amorphous SiO₂ with a surface OH density of 4.1 nm⁻², band of the rock of CH3 bonded to C (mixed with the rock of CH3 bonded to N; one mode per cell) at the reacting site after the step (O)2Hf(NEtMe)2* + H2O → (O)2Hf(NEtMe)(OH)* + HNEtMe (earlier: Hf(NEtMe)4 binds at O-H and loses NEtMe as HNEtMe, then the grafted group loses NEtMe as HNEtMe to another O-H), 1.5 nm² supercell / DFT-PBEsol (remark: not checked against measurements; one small patch, and a learned potential made the glass; the product may have lower forms) / IR intensity per cell with the field normal to the surface: 0.7 km/mol
amorphous InGaZnO4 with 6.9 OH per nm², band of the bend of OH bonded to Ga (one mode per cell) at the reacting site before the step O-SnMe3* + H2O → O-SnMe2(OH)* + CH4 (earlier: SnMe4 binds at O-H and loses Me as CH4), 1.2 nm² cell / r²SCAN+rVV10 (remark: not checked against measurements; one small patch, and a learned potential made the glass) / IR intensity per cell with the field normal to the surface: 18 km/mol
(0001)-oriented α-Al₂O₃ with a hydroxylated surface (15.3 bridging OH sites/nm²), band of the O-H stretch of OH bonded to Hf (3 modes per cell) at the reacting site before the step O-H* + O-Hf(OH)3* → (O)2Hf(OH)2* + H2O (earlier: HfCl4 binds at O-H and loses Cl as HCl, then H2O replaces the grafted group's Cl with OH, releasing HCl (three times)), 1.4 nm² supercell / DFT-PBEsol (remark: not checked against measurements) / IR intensity per cell with the field normal to the surface: 56 km/mol
hydroxylated monoclinic HfO₂(001) (bridging OH density 7.6 nm⁻²), band of the bend of OH bonded to two Hf (the higher in wavenumber of 2 such; one mode per cell) at the reacting site before the step O-H* + O-MoO2Cl* → (O)2MoO2* + HCl (earlier: MoO2Cl2 binds at O-H and loses Cl as HCl), 1.1 nm² supercell / rev-vdW-DF2 (remark: not checked against measurements) / IR intensity per cell with the field normal to the surface: 0.1 km/mol